Computed values

amorphous Ga-Zn oxide (Ga:Zn = 1:1), O atom (neighbours Ga at 1.83 Å (which has 4 O), Ga at 1.86 Å (4 O), Zn at 1.94 Å (4 O)), defect-free, quenched sample 4, 1 eV broadening, energy scale calibrated to ZnO's measured peak by r2SCAN with half a core hole (remark: not checked against measurements; a learned potential made the glass) -> peak cross-section of the O K-edge absorption (the only peak) 1.23 Mb
a-Ga-Zn-O (cation ratio Ga:Zn = 2:1), O atom (neighbours Ga at 1.88 Å (which has 4 O), Ga at 1.90 Å (4 O), Ga at 1.94 Å (4 O)), sample 6, generated by quenching, no defect introduced, smeared by 1 eV, energy axis anchored to the peak position measured for ZnO by LAK with a full core hole on r2SCAN geometries (remark: not checked against measurements; a learned potential made the glass) -> peak cross-section of the O K-edge absorption (the only peak) 1.40 Mb
low-density amorphous structure of InGaZnO$_4$ at 4.75 grams per cubic centimetre, O atom (neighbours In at 2.09 Å (which has 5 O), In at 2.12 Å (5 O), In at 2.15 Å (4 O); 2.46 Å from the defect) at an O vacancy (charge 0; the missing O was bonded to 3 In; nearest metals In at 1.7 Å, In at 1.9 Å, In at 2.0 Å, Zn at 3.1 Å and Zn at 3.4 Å), spectral broadening 1 eV, measured ZnO peak used as the energy calibration standard by r2SCAN with a full core hole (remark: not checked against measurements; a learned potential made the glass) -> peak cross-section of the O K-edge absorption (1st of 4 peaks) 0.91 Mb, peak cross-section of the O K-edge absorption (2nd of 4 peaks) 0.68 Mb, peak cross-section of the O K-edge absorption (3rd of 4 peaks) 0.63 Mb, peak cross-section of the O K-edge absorption (4th of 4 peaks) 0.57 Mb
amorphous oxide with a metal composition of In:Ga:Zn = 1:4:1, O atom (neighbours Ga at 1.86 Å (which has 4 O), Ga at 1.92 Å (5 O), In at 2.09 Å (5 O)), sample 2, generated by quenching, no defect introduced, smeared by 1 eV, energy axis anchored to the peak position measured for ZnO by r2SCAN with a full core hole (remark: not checked against measurements; a learned potential made the glass) -> peak cross-section of the O K-edge absorption (1st of 2 peaks) 0.79 Mb, peak cross-section of the O K-edge absorption (2nd of 2 peaks) 1.14 Mb
amorphous oxide with a metal composition of In:Ga:Zn = 3:1:1, O atom (neighbours Ga at 1.89 Å (which has 5 O), Zn at 2.00 Å (4 O), In at 2.09 Å (6 O)), sample 6, generated by quenching, no defect introduced, smeared by 1 eV, energy axis anchored to the peak position measured for ZnO by r2SCAN with a full core hole (remark: not checked against measurements; a learned potential made the glass) -> peak cross-section of the O K-edge absorption (1st of 3 peaks) 0.92 Mb, peak cross-section of the O K-edge absorption (2nd of 3 peaks) 0.84 Mb, peak cross-section of the O K-edge absorption (3rd of 3 peaks) 0.39 Mb
a-In-Ga-O (cation ratio In:Ga = 1:1), O atom (neighbours In at 2.07 Å (which has 6 O), In at 2.08 Å (6 O), In at 2.11 Å (6 O)), sample 7, generated by quenching, no defect introduced, smeared by 1 eV, energy axis anchored to the peak position measured for ZnO by LAK with a full core hole on r2SCAN geometries (remark: not checked against measurements; a learned potential made the glass) -> peak cross-section of the O K-edge absorption (1st of 2 peaks) 0.71 Mb, peak cross-section of the O K-edge absorption (2nd of 2 peaks) 0.88 Mb
amorphous In-Ga oxide (In:Ga = 1:5), O atom (neighbours Ga at 1.91 Å (which has 5 O), Ga at 1.93 Å (5 O), Ga at 1.94 Å (5 O)), defect-free, quenched sample 8, 1 eV broadening, energy scale calibrated to ZnO's measured peak by LAK with a full core hole on r2SCAN geometries (remark: not checked against measurements; a learned potential made the glass) -> peak cross-section of the O K-edge absorption (1st of 5 peaks) 0.85 Mb, peak cross-section of the O K-edge absorption (2nd of 5 peaks) 0.78 Mb, peak cross-section of the O K-edge absorption (3rd of 5 peaks) 0.96 Mb, peak cross-section of the O K-edge absorption (4th of 5 peaks) 0.44 Mb, peak cross-section of the O K-edge absorption (5th of 5 peaks) 0.47 Mb
amorphous oxide with a metal composition of In:Ga:Zn = 2:3:1, O atom (neighbours Ga at 1.91 Å (which has 4 O), In at 2.14 Å (5 O), In at 2.38 Å (6 O), In at 2.39 Å (6 O)), sample 5, generated by quenching, no defect introduced, smeared by 1 eV, energy axis anchored to the peak position measured for ZnO by r2SCAN with a full core hole (remark: not checked against measurements; a learned potential made the glass) -> peak cross-section of the O K-edge absorption (1st of 3 peaks) 1.39 Mb, peak cross-section of the O K-edge absorption (2nd of 3 peaks) 0.67 Mb, peak cross-section of the O K-edge absorption (3rd of 3 peaks) 0.55 Mb
a-In-Ga-O (cation ratio In:Ga = 2:1), O atom (of a hydroxyl; neighbours In at 2.13 Å (which has 5 O), In at 2.14 Å (6 O); H at 0.977 Å; 0.98 Å from the defect) at interstitial H (charge +1; as a hydroxyl; nearest metals In at 2.6 Å, In at 2.8 Å, In at 2.8 Å, Ga at 3.3 Å and In at 3.6 Å), spectral broadening 1 eV, measured ZnO peak used as the energy calibration standard by LAK with a full core hole on r2SCAN geometries (remark: not checked against measurements; a learned potential made the glass) -> peak cross-section of the O K-edge absorption (1st of 4 peaks) 0.70 Mb, peak cross-section of the O K-edge absorption (2nd of 4 peaks) 1.10 Mb, peak cross-section of the O K-edge absorption (3rd of 4 peaks) 0.78 Mb, peak cross-section of the O K-edge absorption (4th of 4 peaks) 0.48 Mb
amorphous oxide with a metal composition of In:Ga:Zn = 2:1:3, O atom (neighbours Ga at 1.83 Å (which has 4 O), Zn at 1.91 Å (4 O), In at 2.08 Å (5 O)), sample 3, generated by quenching, no defect introduced, smeared by 1 eV, energy axis anchored to the peak position measured for ZnO by LAK with a full core hole on r2SCAN geometries (remark: not checked against measurements; a learned potential made the glass) -> peak cross-section of the O K-edge absorption (1st of 3 peaks) 1.14 Mb, peak cross-section of the O K-edge absorption (2nd of 3 peaks) 0.83 Mb, peak cross-section of the O K-edge absorption (3rd of 3 peaks) 0.42 Mb
amorphous In-Ga-Zn oxide (In:Ga:Zn = 3:2:1), O atom (neighbours In at 2.10 Å (which has 6 O), Ga at 2.13 Å (5 O), In at 2.17 Å (6 O), In at 2.18 Å (5 O)), defect-free, quenched sample 3, 1 eV broadening, energy scale calibrated to ZnO's measured peak by r2SCAN with a full core hole (remark: not checked against measurements; a learned potential made the glass) -> peak cross-section of the O K-edge absorption (1st of 3 peaks) 1.15 Mb, peak cross-section of the O K-edge absorption (2nd of 3 peaks) 0.93 Mb, peak cross-section of the O K-edge absorption (3rd of 3 peaks) 0.81 Mb
amorphous oxide with a metal composition of In:Ga:Zn = 10:1:1, O atom (neighbours Ga at 1.85 Å (which has 4 O), Zn at 2.07 Å (5 O), In at 2.12 Å (4 O); 3.01 Å from the defect) at an O vacancy (charge 0; the missing O was bonded to 3 In and 1 Ga; nearest metals Ga at 1.7 Å, In at 1.9 Å, In at 2.4 Å, In at 2.9 Å and In at 3.5 Å), spectral broadening 1 eV, measured ZnO peak used as the energy calibration standard by r2SCAN with a full core hole (remark: not checked against measurements; a learned potential made the glass) -> peak cross-section of the O K-edge absorption (1st of 4 peaks) 0.82 Mb, peak cross-section of the O K-edge absorption (2nd of 4 peaks) 0.99 Mb, peak cross-section of the O K-edge absorption (3rd of 4 peaks) 0.98 Mb, peak cross-section of the O K-edge absorption (4th of 4 peaks) 0.46 Mb
a-In-Zn-O (cation ratio In:Zn = 2:1), O atom (of a hydroxyl; neighbours In at 2.17 Å (which has 5 O), In at 2.19 Å (6 O); H at 0.991 Å; 0.99 Å from the defect) at interstitial H (charge +1; as a hydroxyl; nearest metals In at 2.4 Å, In at 2.7 Å, In at 2.8 Å, In at 2.9 Å and In at 3.3 Å), spectral broadening 1 eV, measured ZnO peak used as the energy calibration standard by r2SCAN with a full core hole (remark: not checked against measurements; a learned potential made the glass) -> peak cross-section of the O K-edge absorption (1st of 2 peaks) 1.05 Mb, peak cross-section of the O K-edge absorption (2nd of 2 peaks) 1.05 Mb
amorphous oxide with a metal composition of In:Ga:Zn = 2:1:2, O atom (neighbours Zn at 1.96 Å (which has 4 O), Zn at 2.09 Å (4 O), In at 2.18 Å (5 O), In at 2.20 Å (5 O)), sample 5, generated by quenching, no defect introduced, smeared by 1 eV, energy axis anchored to the peak position measured for ZnO by r2SCAN with half a core hole (remark: not checked against measurements; a learned potential made the glass) -> peak cross-section of the O K-edge absorption (1st of 3 peaks) 0.81 Mb, peak cross-section of the O K-edge absorption (2nd of 3 peaks) 0.93 Mb, peak cross-section of the O K-edge absorption (3rd of 3 peaks) 1.05 Mb
a-In-Zn-O (cation ratio In:Zn = 5:1), O atom (neighbours In at 2.06 Å (which has 6 O), In at 2.07 Å (6 O), In at 2.20 Å (6 O)), sample 3, generated by quenching, no defect introduced, smeared by 1 eV, energy axis anchored to the peak position measured for ZnO by r2SCAN with half a core hole (remark: not checked against measurements; a learned potential made the glass) -> peak cross-section of the O K-edge absorption (1st of 2 peaks) 1.07 Mb, peak cross-section of the O K-edge absorption (2nd of 2 peaks) 0.87 Mb
a-In-Zn-O (cation ratio In:Zn = 1:2), O atom (neighbours Zn at 1.89 Å (which has 4 O), In at 2.06 Å (6 O), In at 2.09 Å (6 O)), sample 5, generated by quenching, no defect introduced, smeared by 1 eV, energy axis anchored to the peak position measured for ZnO by r2SCAN with half a core hole (remark: not checked against measurements; a learned potential made the glass) -> peak cross-section of the O K-edge absorption (1st of 3 peaks) 0.80 Mb, peak cross-section of the O K-edge absorption (2nd of 3 peaks) 1.01 Mb, peak cross-section of the O K-edge absorption (3rd of 3 peaks) 0.47 Mb
a-In-Zn-O (cation ratio In:Zn = 1:3), O atom (neighbours Zn at 1.96 Å (which has 4 O), Zn at 2.01 Å (4 O), Zn at 2.12 Å (5 O), In at 2.13 Å (5 O)), sample 7, generated by quenching, no defect introduced, smeared by 1 eV, energy axis anchored to the peak position measured for ZnO by r2SCAN with a full core hole (remark: not checked against measurements; a learned potential made the glass) -> peak cross-section of the O K-edge absorption (the only peak) 1.17 Mb
a-Ga-Zn-O (cation ratio Ga:Zn = 5:1), O atom (neighbours Ga at 1.87 Å (which has 4 O), Ga at 1.92 Å (4 O), Ga at 1.92 Å (4 O); 2.08 Å from the defect) at an O vacancy (charge +2; the missing O was bonded to 4 Ga; nearest metals Ga at 2.0 Å, Ga at 2.1 Å, Ga at 2.3 Å, Ga at 2.4 Å and Ga at 3.6 Å), spectral broadening 1 eV, measured ZnO peak used as the energy calibration standard by r2SCAN with half a core hole (remark: not checked against measurements; a learned potential made the glass) -> peak cross-section of the O K-edge absorption (1st of 2 peaks) 1.65 Mb, peak cross-section of the O K-edge absorption (2nd of 2 peaks) 0.98 Mb
a-In-Zn-O (cation ratio In:Zn = 1:1), O atom (neighbours In at 2.06 Å (which has 5 O), In at 2.08 Å (5 O), In at 2.36 Å (6 O), In at 2.51 Å (6 O)), sample 5, generated by quenching, no defect introduced, smeared by 1 eV, energy axis anchored to the peak position measured for ZnO by r2SCAN with a full core hole (remark: not checked against measurements; a learned potential made the glass) -> peak cross-section of the O K-edge absorption (1st of 3 peaks) 1.14 Mb, peak cross-section of the O K-edge absorption (2nd of 3 peaks) 0.65 Mb, peak cross-section of the O K-edge absorption (3rd of 3 peaks) 0.72 Mb
amorphous oxide with a metal composition of In:Ga:Zn = 1:1:4, O atom (neighbours Ga at 1.87 Å (which has 4 O), Ga at 1.91 Å (5 O), Zn at 2.02 Å (4 O)), sample 6, generated by quenching, no defect introduced, smeared by 1 eV, energy axis anchored to the peak position measured for ZnO by r2SCAN with half a core hole (remark: not checked against measurements; a learned potential made the glass) -> peak cross-section of the O K-edge absorption (1st of 3 peaks) 1.19 Mb, peak cross-section of the O K-edge absorption (2nd of 3 peaks) 1.22 Mb, peak cross-section of the O K-edge absorption (3rd of 3 peaks) 0.67 Mb
am-In$_2$O$_3$, O atom (neighbours In at 2.04 Å (which has 4 O), In at 2.07 Å (5 O), In at 2.13 Å (5 O); 2.83 Å from the defect) at an O vacancy (charge +2; the missing O was bonded to 3 In; nearest metals In at 2.3 Å, In at 2.4 Å, In at 3.3 Å, In at 3.4 Å and In at 4.0 Å), spectral broadening 1 eV, measured ZnO peak used as the energy calibration standard by LAK with a full core hole on r2SCAN geometries (remark: not checked against measurements; a learned potential made the glass; includes a lasting rearrangement of the glass) -> peak cross-section of the O K-edge absorption (1st of 3 peaks) 1.20 Mb, peak cross-section of the O K-edge absorption (2nd of 3 peaks) 0.62 Mb, peak cross-section of the O K-edge absorption (3rd of 3 peaks) 0.48 Mb
amorphous oxide with a metal composition of In:Ga:Zn = 1:3:2, O atom (neighbours Ga at 1.82 Å (which has 4 O), Zn at 2.04 Å (5 O), In at 2.11 Å (6 O)), sample 5, generated by quenching, no defect introduced, smeared by 1 eV, energy axis anchored to the peak position measured for ZnO by r2SCAN with half a core hole (remark: not checked against measurements; a learned potential made the glass) -> peak cross-section of the O K-edge absorption (1st of 4 peaks) 0.84 Mb, peak cross-section of the O K-edge absorption (2nd of 4 peaks) 1.15 Mb, peak cross-section of the O K-edge absorption (3rd of 4 peaks) 0.47 Mb, peak cross-section of the O K-edge absorption (4th of 4 peaks) 0.50 Mb
amorphous oxide with a metal composition of In:Ga:Zn = 1:1:2, O atom (neighbours Zn at 1.92 Å (which has 4 O), Zn at 2.01 Å (3 O), Zn at 2.07 Å (4 O), Zn at 2.13 Å (4 O); 2.49 Å from the defect) at an O vacancy (charge 0; the missing O was bonded to 1 In and 3 Zn; nearest metals In at 1.6 Å, Zn at 1.8 Å, Zn at 2.3 Å, Zn at 2.4 Å and Ga at 3.6 Å), spectral broadening 1 eV, measured ZnO peak used as the energy calibration standard by r2SCAN with a full core hole (remark: not checked against measurements; a learned potential made the glass) -> peak cross-section of the O K-edge absorption (1st of 2 peaks) 1.37 Mb, peak cross-section of the O K-edge absorption (2nd of 2 peaks) 0.52 Mb
a-In-Ga-O (cation ratio In:Ga = 3:1), O atom (neighbours Ga at 1.85 Å (which has 4 O), In at 2.16 Å (5 O), In at 2.24 Å (3 O); 3.08 Å from the defect) at an O vacancy (charge 0; the missing O was bonded to 3 In; nearest metals In at 1.6 Å, In at 2.2 Å, In at 2.6 Å, In at 2.8 Å and Ga at 3.0 Å), spectral broadening 1 eV, measured ZnO peak used as the energy calibration standard by r2SCAN with half a core hole (remark: not checked against measurements; a learned potential made the glass) -> peak cross-section of the O K-edge absorption (1st of 3 peaks) 1.07 Mb, peak cross-section of the O K-edge absorption (2nd of 3 peaks) 1.19 Mb, peak cross-section of the O K-edge absorption (3rd of 3 peaks) 0.50 Mb
a-Ga-Zn-O (cation ratio Ga:Zn = 1:5), O atom (neighbours Zn at 1.96 Å (which has 4 O), Zn at 1.96 Å (4 O), Zn at 2.01 Å (4 O), Zn at 2.02 Å (4 O)), sample 7, generated by quenching, no defect introduced, smeared by 1 eV, energy axis anchored to the peak position measured for ZnO by r2SCAN with a full core hole (remark: not checked against measurements; a learned potential made the glass) -> peak cross-section of the O K-edge absorption (1st of 3 peaks) 0.89 Mb, peak cross-section of the O K-edge absorption (2nd of 3 peaks) 0.89 Mb, peak cross-section of the O K-edge absorption (3rd of 3 peaks) 0.49 Mb
amorphous oxide with a metal composition of In:Ga:Zn = 3:1:2, O atom (neighbours Ga at 1.84 Å (which has 4 O), Zn at 2.00 Å (4 O), In at 2.25 Å (6 O)), sample 5, generated by quenching, no defect introduced, smeared by 1 eV, energy axis anchored to the peak position measured for ZnO by r2SCAN with half a core hole (remark: not checked against measurements; a learned potential made the glass) -> peak cross-section of the O K-edge absorption (1st of 2 peaks) 1.26 Mb, peak cross-section of the O K-edge absorption (2nd of 2 peaks) 0.89 Mb
amorphous Ga-Zn oxide (Ga:Zn = 1:2), O atom (neighbours Zn at 1.91 Å (which has 4 O), Zn at 1.96 Å (3 O), Zn at 2.00 Å (4 O), Zn at 2.14 Å (4 O); 2.91 Å from the defect) at an O vacancy (charge +2; the missing O was bonded to 3 Zn; nearest metals Zn at 1.8 Å, Zn at 1.9 Å, Ga at 3.0 Å, Ga at 3.1 Å and Ga at 3.2 Å), 1 eV broadening, energy scale calibrated to ZnO's measured peak by LAK with a full core hole on r2SCAN geometries (remark: not checked against measurements; a learned potential made the glass; includes a lasting rearrangement of the glass) -> peak cross-section of the O K-edge absorption (1st of 4 peaks) 1.27 Mb, peak cross-section of the O K-edge absorption (2nd of 4 peaks) 0.60 Mb, peak cross-section of the O K-edge absorption (3rd of 4 peaks) 0.54 Mb, peak cross-section of the O K-edge absorption (4th of 4 peaks) 0.50 Mb
amorphous oxide with a metal composition of In:Ga:Zn = 4:1:1, O atom (neighbours Ga at 1.86 Å (which has 4 O), Zn at 2.02 Å (4 O), In at 2.24 Å (5 O), In at 2.43 Å (6 O); 2.14 Å from the defect) at an O vacancy (charge +2; the missing O was bonded to 2 In and 1 Ga; nearest metals In at 2.0 Å, Ga at 2.1 Å, In at 2.7 Å, Zn at 3.1 Å and Ga at 3.1 Å), spectral broadening 1 eV, measured ZnO peak used as the energy calibration standard by LAK with a full core hole on r2SCAN geometries (remark: not checked against measurements; a learned potential made the glass) -> peak cross-section of the O K-edge absorption (1st of 4 peaks) 0.92 Mb, peak cross-section of the O K-edge absorption (2nd of 4 peaks) 0.91 Mb, peak cross-section of the O K-edge absorption (3rd of 4 peaks) 0.79 Mb, peak cross-section of the O K-edge absorption (4th of 4 peaks) 0.37 Mb
amorphous oxide with a metal composition of In:Ga:Zn = 2:1:1, O atom (of a hydroxyl; neighbours In at 2.12 Å (which has 6 O), In at 2.12 Å (6 O); H at 0.966 Å; 0.97 Å from the defect) at interstitial H (charge +1; as a hydroxyl; nearest metals In at 2.5 Å, In at 2.5 Å, Ga at 2.5 Å, Ga at 2.5 Å and In at 2.9 Å), spectral broadening 1 eV, measured ZnO peak used as the energy calibration standard by LAK with a full core hole on r2SCAN geometries (remark: not checked against measurements; a learned potential made the glass) -> peak cross-section of the O K-edge absorption (1st of 3 peaks) 1.75 Mb, peak cross-section of the O K-edge absorption (2nd of 3 peaks) 0.85 Mb, peak cross-section of the O K-edge absorption (3rd of 3 peaks) 0.88 Mb
amorphous oxide with a metal composition of In:Ga:Zn = 1:2:1, O atom (neighbours Zn at 1.94 Å (which has 4 O), Ga at 1.99 Å (4 O), In at 2.10 Å (4 O), Zn at 2.11 Å (5 O); 2.41 Å from the defect) at an O vacancy (charge +2; the missing O was bonded to 1 In, 1 Ga and 1 Zn; nearest metals Zn at 2.5 Å, In at 2.8 Å, Ga at 2.9 Å, Ga at 3.2 Å and Zn at 3.3 Å), spectral broadening 1 eV, measured ZnO peak used as the energy calibration standard by r2SCAN with half a core hole (remark: not checked against measurements; a learned potential made the glass) -> peak cross-section of the O K-edge absorption (1st of 2 peaks) 1.72 Mb, peak cross-section of the O K-edge absorption (2nd of 2 peaks) 0.73 Mb